Calculated properties

* hexagonal Ga2S3: r²SCAN hole mass (in the ab plane) 7.4 m_e, hole mass (along c) 0.63 m_e
* orthorhombic Fe14GaGe (iron gallium germanide) in Cmmm: r²SCAN field gradient Vzz (Ga) 4.41 ×10²¹ V/m², field gradient's asymmetry (Ga) 0.24, quadrupole coupling size (Ga) 18.2 MHz, highest NQR line (Ga) 9.21 MHz, field gradient Vzz (Ge) 2.88 ×10²¹ V/m², field gradient's asymmetry (Ge) 0.59
* trigonal PrAl3Br12 (praseodymium aluminum bromide) in P3_121: r²SCAN+rVV10 (remark: 4f levels left out) gap slope with pressure 73.6 meV/GPa, calculated gap slope with log volume -0.71 eV, calculated least direct gap slope with log volume -0.70 eV, hydrostatic bulk modulus 9.6 GPa
* orthorhombic Ba2MgAs2 (barium magnesium arsenide) in Ibam: r²SCAN+rVV10 distance to the next valence band 0.21 eV
* tetragonal Zr2Pd2Ag intermetallic in P4/mbm: r²SCAN bulk modulus 138 GPa
* triclinic V4O5F7 in P1: HSE06 sizes of the largest moments within atomic spheres (V) 0.76 μB, sizes of the largest moments within atomic spheres (O) 0.13 μB
* tetragonal LaMnAgGe2 (lanthanum manganese silver germanide) in I-4m2: r²SCAN bulk modulus 85 GPa
* monoclinic InCa2SbAs in P2_1/m: r²SCAN+rVV10 plasma frequency 4.10 eV, rms Fermi velocity 10.6 ×10⁵ m/s, resistivity times mean free path 32.4 ×10⁻¹⁶ Ω m², lowest plasma frequency 0.66 eV, highest plasma frequency 5.19 eV, resistivity times mean free path along best axis 20.3 ×10⁻¹⁶ Ω m²